Calculations on ethanethiol adsorbed on amorphous SiO2 with 4.1 OH per nm² (1.45 nm² cell, gas at 10 Pa) with transition-state theory on HSE06-D3(BJ)//r2SCAN+rVV10 (remark: not checked against measurements; one patch of a glass that a learned potential made; the slab has a lower form) yield a log10 of the equilibrium fractional coverage by the intact molecule, ignoring reactions (250 °C) of -4.0.